Simulation summary

According to vdW-DF2, a (010)-oriented BaLaAgS$_3$ surface (space group P2$_1$/m) (8.5 Å film) (remark: doubtful: it includes the strain energy of another functional's geometry) has a surface energy σ of 0.76 J m-2.

According to PBEsol, a (101) film of PtAl$_4$Ge (about 14 Å thick (on the ordered crystal's own axes), with In for the outermost Al) has a work function of 4.08 eV.